Within optB86b-vdW, trigonal GeAs4Te7 (No. 164) is found to have an atomic volume of 27.7 A^3/atom.
orthorhombic titanium tantalum carbide (TiTaC) (No. 62) was studied in r²SCAN, where its atomic volume equals 13.4 A^3/atom.